Simulation summary

According to DFT (r2SCAN), VMo2 (P-3m1) has a ΔE_f of -0.12 eV atom⁻¹.

According to DFT (r2SCAN), Li2ZrS3 (C2/m) has a ΔE_f of -1.73 eV atom⁻¹.